VSe2, two-dimensional structure; AM05 (remark: doubtful); DOS within ~0.2 eV of E_F 0.643 states/eV per atom; maximum atom-resolved spin moment 0.416 μB
CuGeO2 (space group Cmc21, No. 36); PBE; DOS within ~0.2 eV of E_F 0.319 states/eV per atom